Computed values

Formula & Space group & Method & Remark & Mixing energy relative to NaBeP and NaBeAs in the P4/nmm structure [meV per atom] \\
\hline
Be4Na4As3P & I4mm & AM05 & doubtful: it includes the strain energy of another functional's geometry & 1.586 \\